Computed values

## Ta₂TiGe₂Si₄ in C222, no. 21
rSCAN results
remark: doubtful: it includes the strain energy of another functional's geometry
formation energy from the elements: -0.41 eV atom⁻¹

## GaAl₅As₅P in Pm, no. 6
PET-OMAD-S (machine-learned potential) results
formation energy from the elements: -0.43 eV atom⁻¹

## Bi₂Sb₂S₃Te₂Se in Cm, no. 8
PET-OMAD-S+D3(BJ) (machine-learned potential) results
formation energy from the elements: -0.30 eV atom⁻¹

## HfZrTi₂O₈ in Pm, no. 6
GGA-PBEsol results
formation energy from the elements: -3.34 eV atom⁻¹

## CoAgGe₂ in Pmc2₁, no. 26
GGA-PBEsol results
formation energy from the elements: -0.07 eV atom⁻¹

## YAl₅N₆ in P2/m, no. 10
PET-MAD-S 1.6 (machine-learned potential) results
formation energy from the elements: -1.39 eV atom⁻¹

## PdPtGeSi in Pmn21
GGA-PBE results
remark: doubtful: it includes the strain energy of another functional's geometry
formation energy from the elements: -0.53 eV atom⁻¹

## Pd4SiGe3 in Pm
MS2 results
remark: doubtful: it includes the strain energy of another functional's geometry
formation energy from the elements: -0.51 eV atom⁻¹

## BeAlCo2 in Fm-3m
PET-OMat-S (machine-learned potential) results
formation energy from the elements: -0.43 eV atom⁻¹

## Mg₂Ti₃O₈ in C2/m, no. 12
GGA-PBE results
formation energy from the elements: -2.91 eV atom⁻¹

## Ba2Sr2HfZr3O12 in P4mm
GGA-PBE results
remark: doubtful: it includes the strain energy of another functional's geometry
formation energy from the elements: -3.48 eV atom⁻¹

## SnSiGeN₄ in Pm, no. 6
optB86b-vdW results
remark: doubtful: it includes the strain energy of another functional's geometry
formation energy from the elements: -0.29 eV atom⁻¹

## TiNiTaCo₆Al₃ in Pmm2, no. 25
GGA-PBEsol results
formation energy from the elements: -0.33 eV atom⁻¹

## TiMo₃N₄ in P6̄m2, no. 187
r2SCAN meta-GGA results
formation energy from the elements: -0.84 eV atom⁻¹

## rutile germanium(IV) oxide in P4₂/mnm, no. 136
PBE+D3(BJ) results
remark: doubtful: it includes the strain energy of another functional's geometry
formation energy from the elements: -1.69 eV atom⁻¹
experiment: formation enthalpy -2 eV/atom (α, tetragonal)

## HfZr₃N₄ in Imm2, no. 44
GGA-PBEsol results
formation energy from the elements: -1.88 eV atom⁻¹